First-principles data

ZnInSbTe (0001) surface (R-3m, no. 166) / r²SCAN+rVV10 / surface energy 0.22 J/m²
Cs2LaF5 (Pnma), (110) surface / r²SCAN / surface energy 0.31 J/m²
Co3Ni3C (0001) surface (P-3m1, no. 164) / GGA-PBEsol / surface energy 0.31 J/m²
Ti2MoFe6 (11-20) surface (P-3m1, no. 164) / r²SCAN / surface energy 2.42 J/m²
Zr3O (111) surface (Cmmm, no. 65) / r²SCAN / surface energy 1.90 J/m²
KClF4 (potassium tetrafluorochlorate) (I4/mcm, no. 140), (100) surface / r²SCAN / surface energy 0.17 J/m²
Na2CrN2 (010) surface (Ibam, no. 72) / GGA-PBEsol / surface energy 0.43 J/m²
ScMgCu4 (F-43m), (210) surface / r²SCAN / surface energy 1.68 J/m²